Calculated properties

TM predicts that Ti4IrAu (P4/mmm) has a formation energy of -0.50 eV atom⁻¹.
DFT (PBEsol) predicts that Sr2ZnO2Cl2 (I4/mmm) has a formation energy of -2.35 eV atom⁻¹.